Simulation summary

compound  case  method  remark  result
α-cristobalite SiO2(101) with 4.9 single silanols per nm²  N atom (in C9H17HfN2O3; bonded to 2 C and Hf; accepting an H bond from O; one of 2 alike) of the adsorbed product of the step O-Hf(C5H5)(NMe2)2* + O3 → O-Hf(NMe2)2(C5H5O3)* (earlier: HfCp(NMe2)3 binds at O-H and loses NMe2 as HNMe2), coverage 0.61 per nm²  HSE06 ΔSCF on r2SCAN+rVV10 geometries  its lab check passed, but had no case like this; the product may have lower forms  BE(N 1s) relative to E_vac of the surface prior to adsorption (single-line experimental calibration) 403.53 eV
β-Si3N4 (0001) facet functionalized with NH2 at 6.0/nm² and NH at 6.0/nm²  N atom (in C4H14HfN3; bonded to 2 H and Hf; accepting an H bond from N) of the adsorbed product of the step N-Hf(NMe2)3* + NH3 → N-Hf(NH2)(NMe2)2* + HNMe2 (earlier: Hf(NMe2)4 binds at N-H and loses NMe2 as HNMe2), surface coverage 0.67 nm⁻²  HSE06 ΔSCF on r2SCAN+rVV10 geometries  its lab check passed, but had no case like this; the product may have lower forms  BE(N 1s) relative to E_vac of the surface prior to adsorption (single-line experimental calibration) 401.18 eV; N 1s chemical shift referenced to the substrate's own N 1s line 0.74 eV